Calculated properties

Compound, Case, Theory, Remark, Transition-state energy (relative to the separated reactants) [eV], Activation barrier (from the adsorbed state) [eV]
amorphous HfO2 film surface with an areal OH density of 6.7/nm², "reaction Hf(NMe2)4 → HfC8H24N4(H)* (in which the surface's O-H bond parts, with what it took from the surface in brackets; Hf(NMe2)4 = tetrakis(dimethylamido)hafnium) at a full inhibitor layer of 1,2-ethanedithiol (bound by ethanedithiol + OH* → C2H5S2* + H2O; 3.3 per nm²), simulation cell cross-section 1.19 nm²", optB88-vdW//r2SCAN+rVV10, not checked against measurements; one patch of a glass that a learned potential made, -0.54, 0.51